Computed values

formula & space group & system & method & surface energy [J/m²] \\
\hline
La$_{4}$BiTe$_{7}$ & P$\bar{4}$m2 & (112) surface & r2SCAN+rVV10 & 0.58 \\
ZnAs2 & P21/c & (110) surface & r2SCAN meta-GGA & 0.45 \\
Zr2Co2In & P4/mbm & (310) surface & r2SCAN meta-GGA & 1.82 \\
BaCd2O3 & Imm2 & (100) surface & r2SCAN meta-GGA & 0.71 \\
CsLaZnTe$_{3}$ & Cmcm & (010) surface & r2SCAN meta-GGA & 0.19 \\
HgCd$_{2}$S$_{3}$ & Imm2 & (010) surface & r2SCAN meta-GGA & 0.36 \\
Hf$_{4}$CN & P$\bar{3}$m1 & (01$\bar{1}$3) surface & r2SCAN meta-GGA & 1.93 \\
B20 rhenium monosilicide & - & (221) surface & r2SCAN meta-GGA & 2.58 \\